First-principles data

r²SCAN predicts that Al occupying a lattice site of Si with additional H near the interface between a film of SiO2 and its Si(001) substrate (3.6 angstroms inside the silicon from interface 1) (remark: one site in one model; shallow levels aren't counted) has a stable charge state throughout the Si band gap of 0.00 e. r²SCAN gives an O vacancy with added 2 F near the interface of La-doped HfO2/SiO2 on Si(001) (d = 0.2 Å into a-HfO2 from the first SiO2/HfO2 interface (interface 2)) (remark: one site in one model; shallow levels aren't counted) a stable charge state throughout the Si band gap of 0.00 e. HSE06 predicts that C on Si's site with added H near the interface of Si3N4 on Si(001) (3.8 Å into the Si from interface 1) (remark: one site in one model; shallow levels aren't counted) has a stable charge state throughout the Si band gap of 1 e.